DFT results

Al on Si's site next to Au on Si's site in diamond cubic Si (Fd-3m) (charge 0, spin 1, about C3v symmetry, nucleus: Si with 4 Si at 2.34 to 2.36 Å, 3.91 Å from the atom with the most spin, mean of 6 alike) was studied in DD-PBE0 on HSE06 geometries (remark: the ground state is unsure; the isotropic part lacks core polarization), where its ²⁹Si a_iso equals -2.97 MHz and its anisotropic part b of the silicon-29 hyperfine interaction (where A∥ = a + 2b) equals -1.88 MHz.